First-principles data

RuRh (space group P-3m1) by DFT-PBEsol => DOS near EF (about ±0.2 eV) 0.987 states/eV per atom, average band velocity magnitude at EF 4.667 10⁵ m/s, intraband plasma frequency ωp (isotropic average) 7.518 eV, unscreened plasma energy in the basal plane 7.990 eV, c-axis Drude plasma frequency 6.472 eV, directionally averaged resistivity–mean free path product 4.998 10⁻¹⁶ Ω m²
MoP (space group P-6m2), at 4 GPa by vdW-DF-C09 => DOS near EF (about ±0.2 eV) 0.373 states/eV per atom, average band velocity magnitude at EF 6.439 10⁵ m/s
Ba (space group Im-3m), at 6 GPa by DFT (LDA) => DOS near EF (about ±0.2 eV) 1.029 states/eV per atom
hcp Ru (space group P63/mmc), at 3 GPa by DFT-r2SCAN => DOS near EF (about ±0.2 eV) 0.742 states/eV per atom, average band velocity magnitude at EF 7.232 10⁵ m/s
tetragonal Hf₂Ge (space group I4/mcm) by PBE+SOC => DOS near EF (about ±0.2 eV) 0.400 states/eV per atom
tetragonal ZrH₂, -3.6% uniaxial strain along [100] by DFT-PBE => DOS near EF (about ±0.2 eV) 0.294 states/eV per atom, average band velocity magnitude at EF 3.455 10⁵ m/s, intraband plasma frequency ωp (isotropic average) 3.446 eV, directionally averaged resistivity–mean free path product 17.33 10⁻¹⁶ Ω m², energy difference ΔE with respect to the unstrained lattice 4.734 meV/atom, uniaxial stress (tension positive) -3.269 GPa
L1₁-ordered PtCu by DFT-r2SCAN (remark: doubtful) => DOS near EF (about ±0.2 eV) 0.392 states/eV per atom
ZrVC2 (space group R3m), on the lattice of ZrSiC2 by DFT-r2SCAN => DOS near EF (about ±0.2 eV) 0.538 states/eV per atom, average band velocity magnitude at EF 2.981 10⁵ m/s
B2 TiAl (space group Pm-3m) by DFT-r2SCAN => DOS near EF (about ±0.2 eV) 0.935 states/eV per atom, average band velocity magnitude at EF 3.192 10⁵ m/s, intraband plasma frequency ωp (isotropic average) 4.473 eV, directionally averaged resistivity–mean free path product 8.993 10⁻¹⁶ Ω m²
cubic YZnPb (space group F-43m) by DFT (LDA) => DOS near EF (about ±0.2 eV) 0.587 states/eV per atom, average band velocity magnitude at EF 5.660 10⁵ m/s, shear modulus (VRH average) 19.49 GPa, Hill-averaged Young's modulus 53.12 GPa, elastic stiffness c11 106.5 GPa, elastic stiffness c12 43.43 GPa
tetragonal NbRh (space group P4/mmm) by LAK => DOS near EF (about ±0.2 eV) 0.828 states/eV per atom, average band velocity magnitude at EF 6.080 10⁵ m/s
cubic MgNiBi (space group F-43m), on the lattice of MgNiSb by DFT (LDA) => DOS near EF (about ±0.2 eV) 0.417 states/eV per atom, average band velocity magnitude at EF 7.752 10⁵ m/s, maximum local spin moment 0.000 μ_B
tetragonal HfVCSi (space group P4/mmm), on the lattice of HfZrCSi by DFT-PBEsol => DOS near EF (about ±0.2 eV) 0.739 states/eV per atom, average band velocity magnitude at EF 2.741 10⁵ m/s, spin polarization P close to the Fermi level 31.48 %, maximum local spin moment 0.544 μ_B
tetragonal In₂NSb (space group P-4m2) by DFT-PBE => DOS near EF (about ±0.2 eV) 0.424 states/eV per atom, average band velocity magnitude at EF 4.655 10⁵ m/s
hexagonal BaAu₂ (space group P6/mmm), +1% biaxial strain in the (10-10) plane by DFT-r2SCAN => DOS near EF (about ±0.2 eV) 0.320 states/eV per atom, average band velocity magnitude at EF 6.230 10⁵ m/s, intraband plasma frequency ωp (isotropic average) 4.171 eV, directionally averaged resistivity–mean free path product 24.28 10⁻¹⁶ Ω m², energy difference ΔE with respect to the unstrained lattice 0.962 meV/atom, mean in-plane stress σ∥ (positive = tensile) 0.557 GPa
TiTa2NbN4 (space group I-4m2) by DFT-r2SCAN => DOS near EF (about ±0.2 eV) 0.442 states/eV per atom